DFT results

When gaseous Ti(OEt)3⁻ (singlet, anion of: triethoxotitanium) is calculated with ωB97X-D3(BJ), the shortest Ti–O bond length (central atom to ligand) is 1.841 Å, the longest centre–ligand distance r_max(Ti–O) is 1.869 Å, the minimum bond angle θ(O–Ti–O) is 118 ° and the maximum bond angle θ(O-Ti-O) is 122 °. We ran rev-vdW-DF2//r²SCAN+rVV10 on SiCl₄ adsorbed on GaN(101̄0) with one OH on each top Ga and one H on each top N (coverage 1.01 per nm², reacted: split into SiOHCl3 (with OH from the surface, unbound) and Cl (on Ga), 1 Si-Cl bond opened) (remark: not checked against measurements; other products may be lower) and found that its reactive adsorption energy from the gas (negative if exothermic) is -1.53 eV. When a bilayer of H-MoSTe (S-Mo-Te from the bottom) on MoSe2 sliding from AbA BaB to AbA CbC stacking (site order bottom to top, uppercase = anion, coherently strained layers) is calculated with DFT (LDA) (remark: not checked against measurements; the LDA lacks long-range dispersion), the interlayer binding energy for AbA BaB stacking is 13.56 meV Å⁻². When CaCu2Ge2 (I4/mmm) is calculated with DFT-r2SCAN (remark: not checked against measurements), the Sharvin conductance per unit area through the (001) plane is 0.691 ×10¹⁵ S/m², the Sharvin conductance per unit area through the (100) plane is 0.541 ×10¹⁵ S/m², the Sharvin conductance per unit area through the (110) plane is 0.541 ×10¹⁵ S/m², the Sharvin conductance per unit area through the (101) plane is 0.573 ×10¹⁵ S/m², the Sharvin conductance per unit area through the (111) plane is 0.555 ×10¹⁵ S/m² and the direction-averaged specific Sharvin conductance is 0.600 ×10¹⁵ S/m². When an isolated pair of neutral Be and Kr atoms (lowest electronic state found) is calculated with scalar-relativistic r²SCAN, the highest occupied molecular orbital energy at a separation of 1.4 Å is -3.54 eV, the highest occupied molecular orbital energy at a separation of 1.5 Å is -3.54 eV, the highest occupied molecular orbital energy at a separation of 1.6 Å is -3.57 eV, the highest occupied molecular orbital energy at a separation of 1.8 Å is -3.71 eV, the highest occupied molecular orbital energy at a separation of 2 Å is -3.98 eV and the highest occupied molecular orbital energy at a separation of 2.2 Å is -4.31 eV. When a surface Ga atom (bonded to 3 As, and to Cl of the adsorbate; 0.3 Å below the adsorbate-free surface's top heavy atom) beside the adsorbed product of the step HfCl4 → HfCl3* + Cl* on clean GaAs(110) surface (coverage 0.74 × 10¹⁴ cm⁻²) is calculated with r²SCAN on r²SCAN+rVV10 geometries (remark: the product may have lower forms), the Bader effective charge of gallium in the ground state is 0.94 e and the Bader charge on core-ionised Ga, counting the hole's positive charge is 0.93 e. When a nitrogen-on-oxygen antisite defect in sinoite (disilicon dinitride oxide) (energetically preferred configuration in each charge state) is calculated with DFT-HSE06 (remark: not checked against measurements), the (0/-) thermodynamic transition level above the valence band edge is 2.10 eV, the pressure coefficient of the (0/-1) transition level relative to the valence band maximum is 7 meV/GPa and the pressure coefficient of the energy separation from the (0/-1) level up to the CBM is 51 meV/GPa. We ran DFT-HSE06 on the arsenic interstitial in tellurium-I (remark: an unsure finite-size correction; a lower state may be missing; spin-orbit coupling matters here, and is left out; a charge may not be stable; this method missed its lab check) and found that its (3+/+) thermodynamic transition level above the valence band edge is 0.05 eV, its (3+/+) thermodynamic transition level below the conduction band edge is 0.67 eV, its (+/0) thermodynamic transition level above the valence band edge is 0.36 eV, its (+/0) thermodynamic transition level below the conduction band edge is 0.36 eV, its (0/-) thermodynamic transition level above the valence band edge is 0.42 eV and its (0/-) thermodynamic transition level below the conduction band edge is 0.30 eV. When the yttrium–vacancy complex (Y_Al–Vac_Al) in aluminum nitride (total magnetic moment 2 μB for q = -1 and 1 μB for q = -2, metastable configuration at q = -1) is calculated with HISS (remark: from an extrapolated curve; such barriers missed their lab check, and real ones can be far lower), the classical activation energy for hole capture at charge -2, from the CC diagram is 1.11 eV. We ran LC-ωPBE-D3(BJ)/SMD//B3LYP-D4 on aqueous hydrolysis of SiF₃-OH at the Si–O linkage (extra explicit H2O: 3, medium: pure water, mechanism: associative) (remark: this method missed its lab check; the change with temperature is unreliable) and found that its log10 k (Eyring, per bond, k in s⁻¹, 80 °C, pure water) is 7.9 and its log10 k (Eyring, per bond, k in s⁻¹, 160 °C, pure water) is 7.4. We ran ωB97M-V/SMD//B3LYP-D4 on Ge–O bond cleavage by aqueous F⁻ in Ge(OH)₂F-OSiH₃ (a cluster model of SiGe oxide) (with 3 extra explicit water molecules and 1 M etchant, via an associative route) (remark: this method missed its lab check) and found that its third-intermediate (adduct) electronic energy relative to the reactants at infinite separation is -70.1 kJ/mol, its ΔE_elec of TS4 (Ge–O cleavage) vs. separated reactants is -69.2 kJ/mol and its electronic energy of the exit-channel complex relative to the separated-reactant asymptote is -97.6 kJ/mol. When AlN (wurtzite), Lu content 4.17% of cation sites (zero external stress, single Al₄₆Lu₂N₄₈ SQS cell, concerted ferroelectric switching via layered hexagonal geometry) is calculated with r²SCAN+rVV10 (remark: this method missed its lab check; real films switch at far lower fields), the ideal coercive field from the steepest point of the switching energy profile, forward is 29.9 MV/cm and the ideal coercive field from the steepest point of the switching energy profile, backward is 30.0 MV/cm. When C on Si's site next to Cl on C's site in 4H-SiC (P63mc) (4H polytype, charge +1, on the C site with 4 Si at 1.88 to 1.90 Å and the Si site with 4 C at 1.88 to 1.89 Å, atom: C with 3 C at 1.61 to 1.62 Å, part of the defect) is calculated with PBEsol ΔSCF on r²SCAN geometries (remark: such values missed their lab check), the C 1s BE shift referenced to the mean over C sites in the pristine host is 1.58 eV. When the elementary step *CH + *O → *C + *OH over Cu(111) is calculated with optB88-vdW//rev-vdW-DF2 (remark: not checked against measurements), the energy change of the surface reaction, each species adsorbed on its own is 0.72 eV. We ran rev-vdW-DF2 on the surface reaction HCN(a) → CH(a) + N(a) on the Si termination of TiSi(210) (unit cell axes b < c < a) (remark: this method missed its lab check) and found that its forward activation barrier from the adsorbed reactant is 0.91 eV and its TS energy vs. gas-phase reactant is -0.92 eV. When an O atom (bonded to 2 In and 2 Ga; 3.50 Å from the defect) at an O vacancy holding two H (charge +2; as one H on metal and a hydroxyl; the missing O was bonded to 2 In, 1 Ga and 1 Zn; nearest metals Ga at 1.9 Å, Zn at 2.4 Å, In at 2.7 Å, In at 3.0 Å and In at 3.7 Å) in amorphous oxide with a metal composition of In:Ga:Zn = 3:2:1 is calculated with LAK on r²SCAN geometries (remark: such values missed their lab check; a learned potential made the glass; the sign means little, as η is near 1), the nuclear quadrupole coupling constant C_Q of ¹⁷O is -3.01 MHz. When a Ga atom (bonded to 4 O; 2.68 Å from the defect) at an O vacancy holding two H (charge +2; as one H on metal and a hydroxyl; the missing O was bonded to 3 In and 1 Zn; nearest metals In at 2.1 Å, In at 2.1 Å, In at 2.6 Å, Zn at 2.7 Å and Ga at 3.2 Å) in a-InGaZnO₄ model prepared by cooling at 3 K/ps is calculated with DFT-r2SCAN (remark: such values missed their lab check; a learned potential made the glass), the C_Q(⁷¹Ga) is 19.3 MHz and the ηQ is 0.66. We ran ωB97M-V//r²SCAN+rVV10 on the reaction O-H* + MoOCl4 → O-MoOCl3* + HCl on amorphous TiO₂ with 4.1 OH/nm² (1.46 nm² surface unit cell) (remark: not checked against measurements; one patch of a glass that a learned potential made) and found that its ΔEr for forming the adsorbed products from the non-interacting reactants is -1.29 eV, its overall energy change of reaction from isolated reactants to isolated products is -0.95 eV and its ΔE_des (gaseous product) is 0.34 eV. When an ordered monolayer of the phosphonic acid C7H9O3P (R-PO(OH)2 → RPO3H* + H*, R = benzyl, H* on a surface anion) on pristine Cu₂O(111) (packing density 3.23 molecules/nm², 1 per supercell) is calculated with rev-vdW-DF2 (remark: this kind of calculation missed its lab check; such changes were mostly too negative; a non-stoichiometric surface may be more stable; includes a rearrangement of the surface), the ΔΦ (vacuum level shift, no band bending) is -1.00 eV. We ran rev-vdW-DF2 on the bond scission of adsorbed Ru(C₂H₄)Cl₃ that gives RuCl₃* and C₂H₄* on the Al-terminated (100) surface of RuAl and found that its length of the breaking Ru-C bond in the transition state is 3.25 Å, its rigid-slab imaginary frequency at the first-order saddle point, given as a positive number is 100 cm⁻¹, its net charge on the adsorbate at the saddle point (Bader partitioning) is -3.09 e and its zero-point energy correction to the forward activation energy is -0.08 eV. When Si(CH₃)(OC(CH₃)(CHC(CH₃)(O))) on Ni(111) is calculated with r²SCAN+rVV10//rev-vdW-DF2 (remark: the same calculation in rev-vdW-DF2 missed its lab check), the formation energy ΔEf with respect to gaseous CH₄, SiH₄, H₂O and H₂ is 3.08 eV. When gaseous CF3I (name: trifluoroiodomethane) is calculated with PBE0-D3(BJ)//ωB97X-D3(BJ) (remark: not checked against measurements), the AEA is 1.28 eV and the E(neutral) − E(anion) at the anion's equilibrium geometry is 2.82 eV. When the gas-phase reaction SiBr3I → SiBr3 + I is calculated with ωB97M(2)//PBE0-D3(BJ), the molar enthalpy of reaction at 298 K is 290.9 kJ/mol. When gaseous IrCl4 (name: iridium tetrachloride) is calculated with B2GP-PLYP-D3(BJ)//ωB97X-D3(BJ) (remark: not checked against measurements), the vertical ionization energy is 10.82 eV, the adiabatic ionization energy is 9.13 eV, the E(neutral) − E(anion) with both at the neutral equilibrium geometry is 4.34 eV, the AEA is 4.48 eV and the E(neutral) − E(anion) at the anion's equilibrium geometry is 4.59 eV. When gaseous cyclo[C(O)CH2CHCHCHCHCHCH] (10 Pa diluted in 100 Pa N₂) is calculated with unimolecular rate theory on ωB97M(2)//PBE0-D3(BJ) (remark: the same calculation in ωB97M-V missed its lab check on main-group rates; faster routes may be missing; a species has a lower, rearranged form), the upper bound on the total one-step unimolecular decomposition rate constant, as log10(k/s⁻¹), at 100 °C is -35.5, the upper bound on the total one-step unimolecular decomposition rate constant, as log10(k/s⁻¹), at 200 °C is -24.5, the upper bound on the total one-step unimolecular decomposition rate constant, as log10(k/s⁻¹), at 300 °C is -17.3, the upper bound on the total one-step unimolecular decomposition rate constant, as log10(k/s⁻¹), at 400 °C is -12.2 and the minimum possible temperature for the overall single-step unimolecular decomposition rate to reach 0.01 s⁻¹ is 770 °C. We ran optB88-vdW//rev-vdW-DF2 on the elementary step CH₃NCH₂* → CH₃NCH* + H* at the Al/Ir-terminated (110) surface of IrAl (remark: not checked against measurements) and found that its energy change of the surface reaction, each species adsorbed on its own is -0.27 eV. We ran LAK with a full core hole on r²SCAN geometries on an O atom (neighbours Zn at 1.96 Å (which has 4 O), In at 2.18 Å (6 O), In at 2.26 Å (6 O), In at 2.38 Å (6 O); 3.27 Å from the defect) at an O vacancy (charge 0; the missing O was bonded to 1 In and 3 Zn; nearest metals Zn at 1.8 Å, Zn at 1.8 Å, Zn at 1.8 Å, In at 2.2 Å and Zn at 3.1 Å) in amorphous oxide of In and Zn in the atomic ratio 1:3 (remark: such values missed their lab check; a learned potential made the glass; includes a lasting rearrangement of the glass) and found that its E_onset(with defect) − E_onset(without defect) for the same atom's O K-edge absorption is -0.54 eV and its change in oxygen K-edge X-ray absorption centroid energy from that of the same atom without the defect is 0.11 eV. When the reaction HOCO(g) + e⁻ → CO⁺(g) + OH⁻(g) + e⁻ (parent molecule: hydroxyformyl radical) is calculated with r²SCAN-D4//ωB97X-D3(BJ) (remark: not checked against measurements), the thermochemical threshold Eth(0 K) is 13.64 eV. We ran ωB97X-D3(BJ) on the gas-phase reaction Si(CH3)3(OCH3) + HOSiH2OSiH2OH → Si(CH3)3(OSiH2OSiH2OH) + CH3OH (path: proton relay through the neighboring OH; second reactant: a molecular model of a pair of neighbouring silanols; surface modeled: silica) and found that its ΔS‡ (298 K, 1 bar, singlet path, vs. separated reactants) is -234.9 J/(mol K) and its zero-point vibrational energy contribution to the enthalpy of activation from separated reactants along the singlet path is 7.9 kJ/mol. We ran transition-state theory on optB88-vdW//r²SCAN+rVV10 on the reaction C6H6N* + H2O → aniline + OH* at a full inhibitor layer of aniline (bound by aniline → C6H6N* + ½ H2; 2.0 per nm²) on bare W(110) surface (1.48 nm² surface unit cell, gas-phase pressure of 10 Pa) (remark: r2SCAN+rVV10 missed its lab check on layers' densities and losses; a higher saddle may lie on the way; the saddle covers only part of the step; the top comes before the co-reactant splits) and found that its log kb (base 10, backward reaction, s⁻¹) at 250 °C is 7.7 and its log10 of the probability of reaction per gas-surface collision at 250 °C is -9.3. We ran HSE06 on r²SCAN geometries on a Zn atom (bonded to 4 O at 1.93 to 2.10 Å) in amorphous oxide of In and Zn in the atomic ratio 1:5 (sample 2, generated by quenching, no defect introduced) (remark: such values missed their lab check; a learned potential made the glass; the sign means little, as η is near 1) and found that its electric quadrupole interaction constant C_Q(⁶⁷Zn) is -17.1 MHz. When Si at the Σ11 (113)[11̄0] symmetric tilt grain boundary in bcc Mo (one solute per 0.99 nm² of boundary area) is calculated with DFT-r2SCAN (remark: this method missed its lab check), the lowest segregation energy, referenced to a substitutional site in bulk Mo (negative values favour segregation) is -1.39 eV.